Calculated properties

| compound | space group | system | functional | remark | result |
|---|---|---|---|---|---|
| cubic Ba₄SrB₃N₆ | Im-3m, No. 229 | Ba-site Ca, sublattice concentration 1/8 | HSE06 | - | density of states within about 0.4 eV of the Fermi energy 0.361 states/eV per atom |
| BaZnO2 | Pnma | (100) surface, 14.9 Å film | PBEsol | - | ionization energy 3.09 eV |
| orthorhombic intermetallic Pd₅Ag | Cmmm, No. 65 | - | r2SCAN+D3(BJ)-ATM+SOC | - | density of states within about 0.2 eV of the Fermi energy 1.349 states/eV per atom |
| rhombohedral In₄BiSb₃O₈ | R-3m, No. 166 | - | LDA | doubtful: it includes the strain energy of another functional's geometry | energy of mixing ΔE_mix (reference states: InBiO₂ and InSbO₂, both in space group R-3m) -1.085 meV per atom |
| tetragonal uranium manganese phosphide (UMn₄P₂) | P4₂/mnm, No. 136 | (100) surface plane, thickness t = 7.0 Å | PBEsol | doubtful | density of states within about 0.2 eV of the Fermi energy 1.107 states/eV per atom; spin polarization near the Fermi level 36.83 %; largest atomic spin magnetic moment 2.217 Bohr magnetons |
| monoclinic chromium tungsten nitride (CrWN₂) | Cm, No. 8 | W-site Nb, sublattice concentration 1/8 | PBEsol | - | unit cell dimension a 4.919 Å; lattice parameter b 2.886 Å; c-axis lattice parameter 5.496 Å; average distance from the dopant site to its 6 nearest neighbors 2.161 Å; volume change per atom 0.307 % |
| tetragonal ordered Ga₀.₂Al₀.₈N | I-4, No. 82 | (100) surface plane, thickness t = 13.9 Å | TASK | - | ionization energy 5.70 eV |
| Au5Ag4 | I4/mmm | Ga substituting for Au (next to 4 Ag and 8 Au), 1 in 15 | r2SCAN | doubtful | ΔE_sub 0.05 eV |
| tetragonal tribarium silicate | I4/mcm, No. 140 | Si-site Cr, sublattice concentration 1/4 | PBEsol | - | total magnetic moment per cell 2 Bohr magnetons; largest atomic spin magnetic moment 1.474 Bohr magnetons |
| orthorhombic La₂GeS₅ | Pbam, No. 55 | - | HSE06 | - | calculated E_LUMO − E_HOMO 0.000 eV |
| tetragonal tantalum vanadium oxide (Ta₂VO₆) | P4₂/mnm, No. 136 | vanadium-site Ni, sublattice concentration 1/4 | HSE12 | not the ground state | calculated widest DOS gap near the Fermi level EF 2.082 eV; calculated E_LUMO − E_HOMO 2.082 eV; total magnetic moment per cell 11 Bohr magnetons; largest atomic spin magnetic moment 2.369 Bohr magnetons |
| rhombohedral MgZnSeTe | R3m, No. 160 | Se-site Sb, sublattice concentration 1/7 | HSE06 | doubtful: it includes the strain energy of another functional's geometry | ΔE_sub 3.21 eV |
| cubic intermetallic Ir₇In | Fm-3m, No. 225 | neutral Ir antisite on the In site, 32-site supercell | r2SCAN | - | density of states within about 0.4 eV of the Fermi energy 0.796 states/eV per atom |
| monoclinic In₄GaTe₃Se₂ | C2/m, No. 12 | - | HSE06 | - | density of states within about 0.4 eV of the Fermi energy 0.399 states/eV per atom |
| YSI | Pmmn | - | HSE06+D3 | doubtful | conduction-band effective mass 0.69 mₑ |
| monoclinic silver tin antimonide (AgSn₂Sb₃) | Cc, No. 9 | neutral Sb vacancy (site 3 of 3), 36-site supercell | HISS | - | density of states within about 0.4 eV of the Fermi energy 0.155 states/eV per atom |